DFT results

compound, case, theory, remark, result
"HfO2 (amorphous, 6.7 surface OH per nm²)", "surface O atom (bonded to Hf, and to Hf of the adsorbate; 0.1 Å below the adsorbate-free surface's top heavy atom) beside the adsorbed product of the step O-H* + O-Hf(C5H5)(NMe2)2* → (O)2Hf(C5H5)(NMe2)* + HNMe2 (earlier: HfCp(NMe2)3 binds at O-H and loses NMe2 as HNMe2), coverage 0.84 × 10¹⁴ cm⁻²", PBEsol ΔSCF on r²SCAN+rVV10 geometries, "its lab check passed, but had no case like this; one small patch, and a learned potential made the glass; the product may have lower forms", "O 1s binding energy (referenced to the vacuum level of the adsorbate-free surface, calibrated to one measured line) 534.15 eV; ΔBE(O 1s) vs. the substrate peak -0.36 eV"
"hydroxylated wurtzite ZnO(10-10), with 3.0 terminal OH, 3.0 bridging OH and 3.0 H2O per nm² of surface", "surface O atom (bonded to H and 3 Zn; donating an H bond to O; 1.6 Å below the adsorbate-free surface's top heavy atom) beside reacted EtSH (split into C2H5S (on Zn) and H2O (with OH from the slab, with no bond to the surface)), coverage 0.75 × 10¹⁴ cm⁻²", HSE06 ΔSCF on r²SCAN+rVV10 geometries, "its lab check passed, but had no case like this; other products may be lower", "O 1s binding energy (referenced to the vacuum level of the adsorbate-free surface, calibrated to one measured line) 536.58 eV; ΔBE(O 1s) vs. the substrate peak 1.63 eV"
α-cristobalite SiO2(101) with 4.9 single silanols per nm², "surface O atom (bonded to Si, and to Fe of the adsorbate; 0.4 Å below the adsorbate-free surface's top heavy atom) beside the adsorbed product of the step O-Fe(C5H5)* + H2S → O-Fe(SH)* + CpH (earlier: FeCp2 binds at O-H and loses Cp as CpH), coverage 0.61 per nm²", r²SCAN ΔSCF on r²SCAN+rVV10 geometries, "its lab check passed, but had no case like this; the product may have lower forms", "O 1s binding energy (referenced to the vacuum level of the adsorbate-free surface, calibrated to one measured line) 536.58 eV; ΔBE(O 1s) vs. the substrate peak -1.40 eV; O 1s core-level shift excluding final-state screening, relative to the same line of the substrate -0.77 eV; relaxation contribution to the O 1s chemical shift with respect to the substrate peak -0.63 eV"